AuMo<sub>2</sub> [I4/mmm, No. 139], at 15 GPa
functional: DFT (r2SCAN)
volume: 15.3 Å³/atom

Mn<sub>3</sub>B<sub>4</sub> [Immm, No. 71], -2.4% biaxial strain in the (100) plane, other dimensions held
functional: PBEsol+DMFT
calculated band gap: 0.00 eV
lab value: unstrained Mn3B4 (Immm): band gap = 0 eV (metallic, no gap)

Al<sub>3</sub>Cd<sub>4</sub>AgBa<sub>2</sub> [P-4m2, No. 115]
functional: HSEsol
volume: 25.4 Å³/atom

L12-ordered CuAu<sub>3</sub>, +2% biaxial strain in the (111) plane, other dimensions held
functional: PET-MAD-S 1.6 (machine-learned potential)
energy relative to the unstrained cell: 9.924 meV/atom
mean in-plane stress, positive in tension: 4.723 GPa

CuMnCl3I [P1]
functional: DFT (LDA)
net magnetic moment: 0.67 μB/atom

AlV<sub>2</sub>C MAX phase
functional: PBEsol+DMFT
largest lasting moment of a d shell in the paramagnet: 0.114 μB
largest instantaneous moment of a d shell: 1.791 μB
mass enhancement of the quasiparticles: 1.215

TiSiGe [Amm2, No. 38], +1.5% biaxial strain in the (010) plane
functional: CHGNet 0.3.0 (machine-learned potential)
volume: 15.3 Å³/atom

BeMgSi<sub>2</sub>As<sub>4</sub> [I-4, No. 82], -3% biaxial strain in the (001) plane, other dimensions held
functional: mBEEF
hole mass (harmonic mean over directions): 0.301 m_e
energy relative to the unstrained cell: 21.64 meV/atom
mean in-plane stress, positive in tension: -5.798 GPa